Compound, Case, Functional, Remark, Result
Mn substituted on the Co site in the B20 CoSi(001)/O-terminated low-quartz SiO2(0001) coincidence interface, "one solute atom per 1.54 nm², matched at 8:7 surface cells, rotated by 0°, SiO2 strained by 2.9% and 1.8%", RPBE, "not checked against measurements; an idealized interface, with no sites tried inside the SiO2; the partner has distorted; the host has moments that may be an artifact; the interface was relaxed in a higher electronic state", energy change on moving the solute from a substitutional site in bulk CoSi to the most stable segregation site -0.93 eV
interfacial Cl replacing Si in the CSL-matched interface of Ru(0001) with B20 CoSi(001), "substituting for Si 1.2 Å from the interface plane, one solute atom per 0.96 nm², matched at 5:15 surface cells, rotated by 11.6°, Ru strained by 2.5% and -1.4%", DFT-r2SCAN, "not checked against measurements; an idealized interface, with no sites tried inside the Ru; r2SCAN probably overstates its magnetism; may not be fully relaxed; the host has moments that may be an artifact; the interface was relaxed in a higher electronic state", segregation energy relative to a substitutional site in bulk CoSi (negative = favorable segregation) -1.59 eV
"P substituted at Si sites of the B20 CoSi(001)/WC-type TaN(0001) coincidence interface, Ta-terminated on the TaN side", "one solute atom per 1.54 nm², matched at 8:21 surface cells, rotated by 0°, TaN strained by -0.5% and -1.5%", DFT-r2SCAN, "not checked against measurements; an idealized interface, with no sites tried inside the TaN; r2SCAN probably overstates its magnetism; the host has moments that may be an artifact; the interface was relaxed in a higher electronic state", energy change on moving the solute from a substitutional site in bulk CoSi to the most stable segregation site -0.96 eV